DFT results

[r2SCAN] AlTiIr₂ (space group I4/mmm, No. 139): width of the hyperbolic region = 1.28 eV, mean imaginary dielectric constant ε₂ due to interband transitions at wavelengths of 800 to 2500 nm = 3.9
[r2SCAN] AlNi₆Ca₂Si (space group R-3, No. 148): unscreened free-electron (Drude) plasma energy = 3.03 eV, unscreened plasma energy (minimum over polarisation directions) = 1.67 eV, lowest bulk plasmon energy = 12.23 eV, plasmonic quality factor −ε1/ε2 at 633 nm = 0.13, solar-weighted absorptance of an optically thick sample = 41 %, fraction of daylight transmitted by a 10-nm-thick film = 28 %
[r2SCAN] RbAuI₄O₁₂ (space group C2, No. 5): electron effective mass m* = 6.20 mₑ
[r2SCAN] Ho3Ni6Si2 (space group Im-3m): ε″ (interband, 0.5 eV) = 87, ε″ (interband, 0.75 eV) = 61, ε″ (interband, 1 eV) = 28, ε″ (interband, 1.25 eV) = 22, ε″ (interband, 1.5 eV) = 35, ε″ (interband, 2 eV) = 27
[r2SCAN+rVV10] CuLuRbTe₃ (space group Cmcm, No. 63): ε″ (interband, 3 eV) = 3.5, ε″ (interband, 5 eV) = 5.6
[r2SCAN+U] nickel cobalt pyrophosphate (NiCoP₂O₇) (space group C2, No. 5): density of states effective mass for electrons = 18 mₑ, effective density of states at the conduction band edge at 300 K = 1.9e+21 per cm³, energy separation to the next conduction band of the same spin = 0.20 eV, effective mass of a hole (m*h) = 19 mₑ, valence-band density-of-states effective mass = 18 mₑ, valence band effective density of states Nv at 300 K = 1.9e+21 per cm³
[r2SCAN] PdYCa₂Sr (space group P4/mmm, No. 123): ε″ (interband, 0.5 eV) = 55, ε″ (interband, 0.75 eV) = 44, ε″ (interband, 1 eV) = 33, ε″ (interband, 1.25 eV) = 22, ε″ (interband, 1.5 eV) = 16, ε″ (interband, 2 eV) = 11
[r2SCAN+rVV10] IrTeI (space group P2₁/m, No. 11): volume = 27.9 Å3/atom
[r2SCAN] IrCa₂Ge₂ (space group C2/m, No. 12): L* (CIELAB colour) = 72, color coordinate a* = -1, b* coordinate in CIELAB colour space = -1, CIELAB chroma = 1
[r2SCAN] RbK2RhH6 (space group Fm-3m): E_hull = 18 meV per atom, cohesion energy = 2.58 eV per atom, mass density = 2.94 g/cm3
[r2SCAN] AgPd₄Ca₂As₃ (space group P-4m2, No. 115): L* (CIELAB colour) = 76, color coordinate a* = 3, b* coordinate in CIELAB colour space = 12, CIELAB chroma = 12
[r2SCAN] Al₂PdY₆ (space group P4₂/mnm, No. 136): average volume of yttrium atoms by Bader partitioning = 21.7 Å3, average volume of palladium atoms by Bader partitioning = 31.0 Å3, average volume of aluminum atoms by Bader partitioning = 39.1 Å3
[r2SCAN+U] CoCu₂LaRa₂O₇ (space group Pmmm, No. 47): La 5d orbital occupancy per atom = 1.2, occupied La 5d band center relative to the valence band maximum = -3.08 eV, La 4f orbital occupancy per atom = 0.2, occupied La 4f band center relative to the valence band maximum = -1.82 eV, Cu 3d orbital occupancy per atom = 9.2, occupied Cu 3d band center relative to the valence band maximum = -4.00 eV
[r2SCAN+rVV10] Ba₄As₂IBr (space group P2/m, No. 10): Ba 5p orbital occupancy per atom = 6.0, occupied Ba 5p band center relative to the valence band maximum = -12.93 eV, As 4s orbital occupancy per atom = 1.8, occupied As 4s band center relative to the valence band maximum = -8.31 eV, As 4p orbital occupancy per atom = 5.0, occupied As 4p band center relative to the valence band maximum = -0.37 eV
[r2SCAN] AlNiFe₂ (space group Immm, No. 71): main component Vzz of the EFG tensor at Fe = 4.89 ×10²¹ V/m², asymmetry parameter η of the Fe EFG tensor = 0.13, main component Vzz of the EFG tensor at Ni = -1.90 ×10²¹ V/m², asymmetry parameter η of the Ni EFG tensor = 0.35, unsigned quadrupole coupling constant (QCC) of Ni = 7.43 MHz, position of the highest-frequency peak in the nickel NQR spectrum = 3.79 MHz
[r2SCAN+rVV10 shifted to the HSE06 gap] Ag4HfTe4 (space group I-42m): theoretical absorption threshold measured from the band-gap energy = 0.22 eV, optical absorption edge at 10 μm⁻¹ (direct transitions only) = 2.84 eV, α_dir(589 nm) = 0.00 per μm, theoretical maximum power conversion efficiency of a 0.5 μm thick solar cell from direct absorption = 10.5 %
[r2SCAN+rVV10] OsNaH₂Cl₈ (space group C2/m, No. 12): electron effective mass m* = 4.80 mₑ
[r2SCAN] PtMn₂Zr₆ (space group Immm, No. 71): electronic density of states N(EF) with SO coupling = 0.92 per eV per atom, cohesive energy Ec including the spin-orbit interaction = 5.24 eV per atom
[r2SCAN+SOC] AgLi₂Cl₃ (space group Fdd2, No. 43): valence-band spin-splitting energy = 7 meV, α (VB spin splitting) = 0.10 eV Å, spin-splitting energy ΔE (CB) = 0.00 meV
[r2SCAN] BaCm(PO₄)₂ (space group C2/c, No. 15): ΔHf = -2.89 eV per atom
[r2SCAN+U+rVV10] FeI3Cl4 (space group Imm2): electron effective mass m* = 2.10 mₑ
[r2SCAN] Mg3PdAl3Si2 (space group P-62m): Al–Si nearest-neighbor distance = 2.56 Å, Pd–Al nearest-neighbor distance = 2.60 Å, Mg–Pd nearest-neighbor distance = 2.72 Å
[r2SCAN] Ir₅Fe (space group P-62m, No. 189): compression modulus = 326 GPa
[r2SCAN+rVV10] Nb₂Te (space group P4/nmm, No. 129): plasma energy = 2.50 eV, Fermi velocity vF (rms) = 2.60 ×10⁵ m/s, figure of merit ρ0λ = 24.6 ×10⁻¹⁶ Ω m², lowest free-carrier plasma energy = 1.78 eV, plasma frequency along the direction where it is highest = 2.79 eV, figure of merit ρλ along the optimal transport axis = 21.6 ×10⁻¹⁶ Ω m²